First-principles data

When a Si atom (bonded to 4 F, and to Ni of the surface) of intact adsorbed SiF4 on bare NiAl(110) surface (surface coverage 1.08 nm⁻²) is calculated with PBEsol ΔSCF on r²SCAN+rVV10 geometries (remark: its lab check passed, but had no case like this; partly dissociated, with a bond stretched by over 18%), the Si 2p3/2 core-level binding energy (CLBE, Fermi-level reference, aligned to one measured peak) is 101.98 eV. When a Ga atom (bonded to 3 O at 1.80 to 1.87 Å and 1 F at 1.91 Å; bonded to the added F; 0.4 Å into the amorphous InGaZn4O7 from the interface) at an O vacancy with added F (charge +1; 0.3 Å into the amorphous InGaZn4O7 from the interface) in a stack of amorphous HfO2 on amorphous InGaZn4O7 is calculated with r²SCAN ΔSCF on HSE06 geometries (remark: atoms' shifts narrowly missed their lab check; one small model of the interface), the Ga 2p binding energy shift relative to the average inside the defect-free amorphous InGaZn₄O₇ is 0.45 eV. When the gas-phase protolysis Rh(CH2CHCH2)3 + (CH3)2NNH2 → Rh(CH3N(CH3)NH)(CH2CHCH2)2 + CH3CHCH2 is calculated with transition-state theory with Eckart tunneling on ωB97M-V//ωB97X-D3(BJ) (remark: this method missed its lab check on rates), the log10 of the reaction efficiency k/k_coll at 100 °C in the high-pressure limit is -17.1, the log10 of the reaction efficiency k/k_coll at 200 °C in the high-pressure limit is -15.1, the log10 of the reaction efficiency k/k_coll at 300 °C in the high-pressure limit is -13.8 and the log10 of the reaction efficiency k/k_coll at 400 °C in the high-pressure limit is -12.8. We ran PBEsol + Boltzmann transport with a constant mean free path on ThCr2Si2-type SrCo₂Si₂ (r2SCAN lattice parameters and atomic positions) (remark: the same calculation in r2SCAN missed its lab check; the mean Hall coefficient's sign depends on the scattering that is assumed) and found that its normal Hall coefficient at 295 K (low field along a, negative for n-type conduction) is 2.69 ×10⁻¹⁰ m³/C, its 295 K low-field ordinary Hall coefficient (B along c, electrons negative, holes positive) is -6.82 ×10⁻¹⁰ m³/C and its directionally averaged low-field Hall coefficient R0 at T = 295 K is -0.481 ×10⁻¹⁰ m³/C. When the reaction HF + Zr(OH)₃(OZr(OH)₃) → ZrF(OH)₃ + Zr(OH)₄ in aqueous solution (undissociated species, c = 1 mol/L, pure H2O as implicit solvent only) is calculated with LC-ωPBE-D3(BJ)/SMD//B3LYP-D4 (remark: checked against only a few measurements; the continuum hydrates HF too weakly), the ΔG at 25 °C is -54.2 kJ/mol. We ran r2SCAN on C on O's site next to Sr on Hf's site in monoclinic HfO2 (P21/c) (charge +2, at a 3-fold site of O, C1 symmetry, local vibrational mode: the 3rd highest of 3, mostly of atoms other than the defect's C) (remark: its lab check passed, but had no case like this; may lie within the host's longitudinal optical band) and found that its wave number within the harmonic approximation is 855 1/cm and its harmonic frequency with ¹³C substituted for ¹²C at the defect C atom is 851 1/cm. When the reaction SiFCH3* → CH3* + SiF* on Si-terminated C49-TiSi2(021) (axes a < c < b) is calculated with harmonic transition-state theory on r²SCAN+rVV10//rev-vdW-DF2 (remark: the same calculation in rev-vdW-DF2 missed its lab check on barriers), the log10 of the rate constant of the forward reaction in s⁻¹ at 200 °C is -0.6, the log10 of the rate constant of the forward reaction in s⁻¹ at 300 °C is 1.6, the log10 of the rate constant of the forward reaction in s⁻¹ at 400 °C is 3.2 and the log10 of the site-normalized backward rate constant in s⁻¹ at unit coverages, 300 °C is -2.1. We ran ωB97M-V//ωB97X-D3(BJ) on the gas-phase dissociative electron attachment e⁻ + InF3(SMe2) → InF2(SMe2) + F⁻ (remark: not checked against measurements) and found that its thermochemical threshold at 0 K is 1.37 eV. We ran ωB97M-V//ωB97X-D3(BJ) on gaseous Sn(tBu)(NMe2)3 (name: (tert-butyl)tris(dimethylamido)tin) and found that its positive-ion energy change on relaxing from the neutral's geometry is -0.54 eV. We ran HSE06 on r²SCAN geometries on a Zn atom (bonded to 5 O at 1.95 to 2.30 Å) in a-InGaZnO (In:Ga:Zn = 5:1:6) (sample 2, generated by quenching, no defect introduced) (remark: such values missed their lab check; a learned potential made the glass) and found that its C_Q (e²qQ/h) of ⁶⁷Zn is -15.1 MHz. When one HCl molecule in porous OSG (SiCOH) network of composition Si₂₇C₁₈O₄₅H₅₄ with three Si atoms for every two methyl groups (single-cell bottleneck, center-to-nearest-atom distance 2.37 Å in the pristine glass, closest gas–glass approach 2.27 Å between H and H) is calculated with transition-state theory on r²SCAN+rVV10 (remark: not checked against measurements; the glass is a bond-switching model; may hold only below about 10^5 Pa; a lower path may be missing; uncertain by an order of magnitude or more; a real film may be far more permeable), the log10 of that cell's dilute-gas permeability in mol/(m s Pa) at 25 °C is -9.9. We ran r²SCAN+rVV10 on hydroxylated anatase TiO₂(001) at 4.7 terminal OH per 100 Å² after adsorbing 0.8 HF per 100 Å² (surface unit cell of 1.28 nm²) (remark: a rebuilt layer, which a real surface needn't reach) and found that its change in the vacuum level from the unmodified surface, with potentials aligned deep in the slab is -0.17 eV. When a symmetric Pt(111)/a-Al₂O₃/Pt(111) capacitor structure is calculated with HSE06 (remark: one small model of the interface; run without spin), the number of electrons gained by the electrode per unit interface area from Bader analysis is 0.95 per nm². We ran ωB97M-V//ωB97X-D3(BJ) on the gas-phase dissociative electron attachment e⁻ + ZnHEt → ZnEt⁻ + H (remark: not checked against measurements) and found that its thermochemical threshold at 0 K is 2.56 eV. We ran HSE06 ΔSCF on r²SCAN+rVV10 geometries on a C atom (in C6H6N; bonded to N and 2 C, and to Y of the surface) of the adsorbed product of the step OH* + aniline → NHPh* + H2O on Y₂O₃(111) (bixbyite, hydroxylated, bridging OH: 3.1 nm⁻²) (surface coverage 0.52 nm⁻²) (remark: its lab check passed, but had no case like this; the product may have lower forms) and found that its C 1s XPS peak position on a binding-energy scale zeroed at the adsorbate-free surface's vacuum level and calibrated with one measured line is 290.06 eV. When hcp Zn (P63/mmc) is calculated with HSE06 (remark: not checked against measurements), the total Fermi surface area, summed over both spins is 32.4 Å⁻², the average Fermi velocity is 17.7 ×10⁵ m/s and the Fermi-level DOS per atom is 0.175 states/(eV atom).